{"compound": "Sc5Mg2Co2", "space_group": "Cmce", "method": "r2SCAN", "average Bader volume per Sc atom [Å3]": 15.0, "average Bader volume per Mg atom [Å3]": 31.2, "average Bader volume per Co atom [Å3]": 25.5}
{"compound": "CsOsIrP2", "space_group": "I-4m2, tetragonal", "method": "r2SCAN", "average Bader volume per Cs atom [Å3]": 33.9, "average Bader volume per Os atom [Å3]": 19.1, "average Bader volume per Ir atom [Å3]": 19.9, "average Bader volume per P atom [Å3]": 20.6}
{"compound": "BaCrSe3", "space_group": "C222_1, orthorhombic", "method": "r²SCAN+rVV10", "average Bader volume per Ba atom [Å3]": 26.7, "average Bader volume per Cr atom [Å3]": 10.2, "average Bader volume per Se atom [Å3]": 29.0}
{"compound": "CsCdHSe2", "space_group": "Cmme, orthorhombic", "method": "r²SCAN+rVV10", "average Bader volume per Cs atom [Å3]": 37.6, "average Bader volume per Cd atom [Å3]": 20.9, "average Bader volume per H atom [Å3]": 4.9, "average Bader volume per Se atom [Å3]": 35.2}
{"compound": "lithium uranyl phosphate (LiUO2(PO4))", "space_group": "P-1, triclinic", "method": "r2SCAN", "average Bader volume per Li atom [Å3]": 3.3, "average Bader volume per U atom [Å3]": 15.1, "average Bader volume per P atom [Å3]": 2.8, "average Bader volume per O atom [Å3]": 17.4}
{"compound": "SmIr2P2", "space_group": "P4/nmm, tetragonal", "method": "r2SCAN", "average Bader volume per Sm atom [Å3]": 16.5, "average Bader volume per Ir atom [Å3]": 18.5, "average Bader volume per P atom [Å3]": 14.0}
{"compound": "PdSc3O6", "space_group": "R-3", "method": "r2SCAN", "average Bader volume per Pd atom [Å3]": 13.0, "average Bader volume per Sc atom [Å3]": 8.7, "average Bader volume per O atom [Å3]": 13.4}
{"compound": "Y4IrIn", "space_group": "F-43m", "method": "r2SCAN", "average Bader volume per Y atom [Å3]": 20.9, "average Bader volume per Ir atom [Å3]": 38.2, "average Bader volume per In atom [Å3]": 37.5}
{"compound": "La6SbS4", "space_group": "Cmcm", "method": "r²SCAN+rVV10", "average Bader volume per La atom [Å3]": 25.4, "average Bader volume per Sb atom [Å3]": 43.8, "average Bader volume per S atom [Å3]": 27.8}
{"compound": "RbKZrF6", "space_group": "P-31c, trigonal", "method": "r2SCAN", "average Bader volume per Rb atom [Å3]": 27.8, "average Bader volume per K atom [Å3]": 20.1, "average Bader volume per Zr atom [Å3]": 9.8, "average Bader volume per F atom [Å3]": 18.7}
{"compound": "Au2Al2Sn", "space_group": "P6_3/mmc, hexagonal", "method": "r2SCAN", "average Bader volume per Au atom [Å3]": 31.2, "average Bader volume per Al atom [Å3]": 8.2, "average Bader volume per Sn atom [Å3]": 20.8}
{"compound": "Fe4Rh4Pd5", "space_group": "I4/m, tetragonal", "method": "r2SCAN", "average Bader volume per Fe atom [Å3]": 10.5, "average Bader volume per Rh atom [Å3]": 15.7, "average Bader volume per Pd atom [Å3]": 15.4}
{"compound": "CsLiPaTe3", "space_group": "P21/m", "method": "r²SCAN+rVV10", "average Bader volume per Cs atom [Å3]": 40.2, "average Bader volume per Li atom [Å3]": 3.9, "average Bader volume per Pa atom [Å3]": 23.6, "average Bader volume per Te atom [Å3]": 51.7}
{"compound": "C4H10ClNO3", "space_group": "P2_1, monoclinic", "method": "r²SCAN+rVV10", "average Bader volume per C atom [Å3]": 7.1, "average Bader volume per H atom [Å3]": 4.9, "average Bader volume per O atom [Å3]": 16.7, "average Bader volume per N atom [Å3]": 13.0, "average Bader volume per Cl atom [Å3]": 36.2}
{"compound": "SrPtZnGa2", "space_group": "I-4m2", "method": "r2SCAN", "average Bader volume per Sr atom [Å3]": 18.5, "average Bader volume per Pt atom [Å3]": 26.2, "average Bader volume per Zn atom [Å3]": 17.0, "average Bader volume per Ga atom [Å3]": 19.1}
{"compound": "ScNi4Au", "space_group": "F-43m", "method": "r2SCAN", "average Bader volume per Sc atom [Å3]": 9.8, "average Bader volume per Ni atom [Å3]": 12.0, "average Bader volume per Au atom [Å3]": 19.5}
{"compound": "MgCu6Al6", "space_group": "Immm, orthorhombic", "method": "r2SCAN", "average Bader volume per Mg atom [Å3]": 6.2, "average Bader volume per Cu atom [Å3]": 17.5, "average Bader volume per Al atom [Å3]": 11.5}
{"compound": "Fr2RbLuF6", "space_group": "Fm-3m", "method": "r2SCAN", "average Bader volume per Fr atom [Å3]": 41.4, "average Bader volume per Rb atom [Å3]": 24.0, "average Bader volume per Lu atom [Å3]": 11.6, "average Bader volume per F atom [Å3]": 17.5}
{"compound": "Sc4Ni2RhGa", "space_group": "R-3m", "method": "r2SCAN", "average Bader volume per Sc atom [Å3]": 10.9, "average Bader volume per Ni atom [Å3]": 20.4, "average Bader volume per Rh atom [Å3]": 25.5, "average Bader volume per Ga atom [Å3]": 23.5}
{"compound": "C24H20N2O12", "space_group": "P-1, triclinic", "method": "r²SCAN+rVV10", "average Bader volume per C atom [Å3]": 8.8, "average Bader volume per H atom [Å3]": 4.1, "average Bader volume per O atom [Å3]": 17.5, "average Bader volume per N atom [Å3]": 13.4}
{"compound": "Hf2Pt9Sn", "space_group": "P4/mmm, tetragonal", "method": "r2SCAN", "average Bader volume per Hf atom [Å3]": 11.3, "average Bader volume per Pt atom [Å3]": 17.5, "average Bader volume per Sn atom [Å3]": 14.0}
{"compound": "CsSiH5", "space_group": "Imma", "method": "r2SCAN", "average Bader volume per Cs atom [Å3]": 37.0, "average Bader volume per Si atom [Å3]": 5.3, "average Bader volume per H atom [Å3]": 11.6}
{"compound": "TmSnGe", "space_group": "Cmcm, orthorhombic", "method": "r2SCAN", "average Bader volume per Tm atom [Å3]": 16.5, "average Bader volume per Sn atom [Å3]": 27.0, "average Bader volume per Ge atom [Å3]": 25.0}
{"compound": "La6RhIr2Au", "space_group": "R3, rhombohedral", "method": "r2SCAN", "average Bader volume per La atom [Å3]": 28.1, "average Bader volume per Rh atom [Å3]": 34.6, "average Bader volume per Ir atom [Å3]": 36.4, "average Bader volume per Au atom [Å3]": 38.9}